MACE-MPA-0 (machine-learned potential) predicts that SnGe2Si2 (Cm) has a lowest zone-centre optic mode frequency (negative when imaginary) of 63.88 cm⁻¹.
AM05 gives wurtzite InN (P63mc) (-1.5% uniaxial strain along [0001], other dimensions held) a lowest zone-centre optic mode frequency (negative when imaginary) of 84.89 cm⁻¹.
SevenNet-l3i5 (machine-learned potential) gives PtNi2 (I4/mmm) (on the lattice of FeNi2) a lowest zone-centre optic mode frequency (negative when imaginary) of 127.5 cm⁻¹.
DFT (PBEsol) predicts that GaAs (P63mc, #186) (using the GaP cell parameters) has a lowest zone-centre optic mode frequency (negative when imaginary) of 36.45 cm⁻¹.
SevenNet-l3i5 (machine-learned potential) gives AgTiS2 (R3m) a lowest zone-centre optic mode frequency (negative when imaginary) of 10.98 cm⁻¹.
DFT (PBEsol) gives Nb2CSn MAX phase (P63/mmc, #194) a lowest zone-centre optic mode frequency (negative when imaginary) of 76.28 cm⁻¹.
MACE-MPA-0 (machine-learned potential) gives MoSiC2 (R3m, #160) a lowest zone-centre optic mode frequency (negative when imaginary) of 141.2 cm⁻¹.
PET-OMAD-S (machine-learned potential) predicts that Mg2HgPAs (P3m1) has a lowest zone-centre optic mode frequency (negative when imaginary) of 90.26 cm⁻¹.
Stillinger-Weber (force field) gives Cd4SeSTe2 (Pm, #6) a lowest zone-centre optic mode frequency (negative when imaginary) of 57.95 cm⁻¹.
DFT-LDA gives Mn2PdAu (Fm-3m, #225) (remark: not the ground state) a lowest zone-centre optic mode frequency (negative when imaginary) of 101.7 cm⁻¹.
DFT (PBEsol) predicts that InScN2 (P-4m2) (+1% biaxial strain in the (001) plane) has a lowest zone-centre optic mode frequency (negative when imaginary) of 164.6 cm⁻¹ and a mean electronic dielectric constant ε∞ of 6.924.
SevenNet-0 (machine-learned potential) gives ThSbSe (P4/nmm, #129) a lowest zone-centre optic mode frequency (negative when imaginary) of 39.72 cm⁻¹.